[DFT-r2SCAN] low-density non-crystalline InGaZnO4 (mass density 5.24 g/cm³), In atom (with a share of the trapped electrons; neighbours O at 2.11, 2.15, 2.29 and 2.42 Å; nearest metal Zn at 2.61 Å; 2.18 Å from the defect) at an O vacancy holding one H (charge -1; as H on metal; the missing O was bonded to 1 In, 1 Ga and 1 Zn; nearest metals Zn at 1.5 Å, Ga at 1.9 Å, In at 2.2 Å, Zn at 2.7 Å and In at 3.1 Å) (remark: a learned potential made the glass; metals trap two of the electrons, and in HSE06 such forms are almost never as stable as charge +1): n_s(defect) − n_s(no defect) within the same atom's sphere = 0.19